DFT results

When CmBO$_{3}$ (Pnma) is calculated with HSE06, the calculated electronic band gap is 5.8 eV.

When SiB2O4F2 (I-42d) is calculated with PBE, the calculated electronic band gap is 6.6 eV.

When NaLiTe (P$\bar{6}$2m) is calculated with PBE, the net magnetic moment μ is 0.0 μB/atom.

When BaRh$_{5}$Ge$_{3}$ (Cmcm) is calculated with r2SCAN, the density is 8.99 g/cm³, the E$_{coh}$ is 5.11 eV atom⁻¹ and the density of states at the Fermi energy is 0.868 per eV per atom.